Simulation summary

| crystal | space group | case | theory | result |
|---|---|---|---|---|
| orthorhombic vanadium pentoxide | Pmmn | (100)-oriented surface, 8.8 Å thin film | r2SCAN | ionisation energy 7.53 eV |
| In2BiSe | Fddd | - | HISS | calculated band gap 0.00 eV |